## orthorhombic AgSe₂Tm [P2₁2₁2₁], point defect N_Se, 4a position with (x, y, z) = (0.23, 0.98, 0.53)
r2SCAN with HSE06 band edges results
remark: 4f levels left out
E(0/1-) - E_VBM: 0.03 eV
E_CBM - E(0/1-): 2.02 eV

## orthorhombic Br₄Li₂Mg [Cmmm], point defect Mg_Li
r2SCAN with HSE06 band edges results
remark: further charges may be stable
N_unpaired (q = +1): 0.00
N_unpaired (q = 0): 1

## hexagonal BLa₃O₉W [P6₃], (112̄0) slab, La-terminated, with La and 2 O beneath
r²SCAN results
surface energy: 0.98 J/m2

## trigonal barium metaantimonate [P3̄1m], (0001) slab, terminated by a half-occupied layer of Ba, with 3 O beneath
r²SCAN results
surface energy: 0.84 J/m2

## monoclinic CuGaSe₃Zn [Cm], point defect Ga_Zn, in the growth limit that most favours this defect
r2SCAN with HSE06 band edges results
E_form at the VBM (q = +1): -0.31 eV
E_form at the VBM (q = 0): 0.87 eV
E_form at the VBM (q = -1): 2.85 eV

## β-iron disilicide, point defect P_Si, 16g position, fractional coordinates 0.13, 0.23, 0.45, growth environment where the defect forms most readily
r2SCAN with HSE06 band edges results
remark: further charges may be stable
E_form (E_F at midgap): 0.60 eV

## orthorhombic Mg₂SSe₂Zn [Cmc2₁], point defect N_Se
r2SCAN with HSE06 band edges results
remark: further charges may be stable
no-phonon line energy for electron trapping by the defect in charge state 0: 2.65 eV
reorganization energy for electron capture by the q = 0 defect: 0.52 eV
avg. phonon energy (e⁻ capture at q = 0): 40 meV
lower bound on the HR factor for electron capture at charge 0: 13.2
classical barrier for nonradiative electron capture in the 0 charge state: 2.15 eV
peak emission energy E_em for electron capture at charge 0 (if radiative): 2.12 eV

## Ge3SbSe6 [P21/m], (10-1) surface, ending in Se over Ge, Se and Ge
r2SCAN+rVV10 results
workfunction: 5.13 eV